Simulation summary

DD-PBE0 on HSE06 geometries predicts that a H–Li defect pair (H_i–Li_Al) in wurtzite aluminum nitride (charge +1, spin 1, about Cs symmetry, nucleus: N with 3 Al at 1.85 to 1.86 Å and 1 Li at 1.90 Å, 3.37 Å from the atom with the most spin) (remark: the ground state is unsure) has a ¹⁴N isotropic hyperfine coupling constant of 1.64 MHz, a ¹⁴N anisotropic hyperfine constant b (A∥ = a + 2b) of 1.04 MHz, a ¹⁴N nuclear quadrupole coupling constant of -0.20 MHz and a spin density integrated over the atom's Voronoi cell of 0.059 electrons.
r2SCAN+rVV10 predicts that polar orthorhombic (Pca21) Hf0.5Zr0.5O2 with N on 3.12% of the anion sites and compensating vacancies on 1.56% of the O sites ((001) film at -2% biaxial strain, one quasi-random Hf16Zr16O61N2 cell) has a Q_Bader(Hf), mean of 2.71 e, a Q_Bader(Zr), mean of 2.67 e, a Q_Bader(O), mean of -1.35 e and a Q_Bader(N), mean of -1.71 e.
LAK on r2SCAN geometries predicts that a Zn atom (bonded to 4 O and 1 H; to 5 O without the defect; 1.78 Å from the defect) at an O vacancy holding two H (charge +2; as one H on metal and a hydroxyl; the missing O was bonded to 2 Ga and 2 Zn; nearest metals Ga at 1.7 Å, Ga at 2.3 Å, Zn at 2.4 Å, Zn at 2.5 Å and Ga at 3.5 Å) in amorphous gallium-zinc oxide (2:1 Ga:Zn) (remark: such values missed their lab check; a learned potential made the glass) has a nuclear quadrupole coupling constant C_Q of ⁶⁷Zn of 12.2 MHz.
rev-vdW-DF2 predicts that cyclo[CH2CH2CH2CH2CH2CH2] adsorbed on Mo/Si-terminated tetragonal MoSi2(110) has a shortest H-Mo distance (adsorbate H, surface Mo) of 2.09 Å and a length of the C–C bond in the adsorbed state of 1.53 Å.